First-principles data

At the DD-PBE0 on HSE06 geometries level, the $\mathrm{Y_{Ge}}$-$\mathrm{N_{O}}$ complex in hexagonal germanium oxide (charge +1, spin 1/2, about C1 symmetry, nucleus: Ge with 3 O at 1.73 to 1.79 Å and 1 N at 1.89 Å, part of the defect, 1.89 Å from the atom with the most spin) (remark: a lower, rearranged state exists) shows a ⁷³Ge quadrupolar coupling constant of 27.3 MHz and a local spin population from Voronoi analysis of 0.001 electrons.